Compound  Method  Drift velocity of electrons at breakdown [10⁷ cm/s]
10-µm-thick zinc-blende Al₃GaN₄ drift layer with a doping concentration of 2×10¹⁵ cm⁻³  PBE electron-phonon scattering with PBE bands corrected to HSE06, in an energy-diffusion equation  1.01
8e15 cm⁻³ doped AlGa₃P₄ of thickness 2.5 µm  PBE phonon scattering with HSE06-matched bands in an energy-diffusion equation  0.663
5e15 cm⁻³ doped AlAs of thickness 0.8 µm  PBE phonon scattering with HSE06-matched bands in an energy-diffusion equation  0.661
1e15 cm⁻³ doped GaAs of thickness 0.92 µm  PBE phonon scattering with HSE06-matched bands in an energy-diffusion equation  0.512
1.5 µm of Al3InAsP3, doped to 1e15 cm⁻³  PBE phonon scattering with HSE06-matched bands in an energy-diffusion equation  0.635
1e15 cm⁻³ doped AlSb of thickness 1.5 µm  PBE phonon scattering with HSE06-matched bands in an energy-diffusion equation  0.551
0.5 µm thick InP layer with a doping concentration of 3 × 10¹⁶ cm⁻³  PBE phonon scattering with HSE06-matched bands in an energy-diffusion equation  0.538
20 µm of 3C-GaN, doped to 2e15 cm⁻³  PBE electron-phonon scattering with PBE bands corrected to HSE06, in an energy-diffusion equation  1.19
1e15 cm⁻³ doped AlGaP₂ of thickness 1.15 µm  PBE phonon scattering with HSE06-matched bands in an energy-diffusion equation  0.689
10 µm, 2×10¹⁵ cm⁻³ doped 2H-AlGaN₂ drift layer  PBE electron-phonon scattering with PBE bands corrected to HSE06, in an energy-diffusion equation  0.988
10 µm zinc-blende BN layer doped at 1×10¹⁶ cm⁻³  PBE electron-phonon scattering with PBE bands corrected to HSE06, in an energy-diffusion equation  1.52
1.6 µm of GeSi, doped to 1e15 cm⁻³  PBE phonon scattering with HSE06-matched bands in an energy-diffusion equation  0.795
1e15 cm⁻³ doped In₂AsP of thickness 0.85 µm  PBE phonon scattering with HSE06-matched bands in an energy-diffusion equation  0.455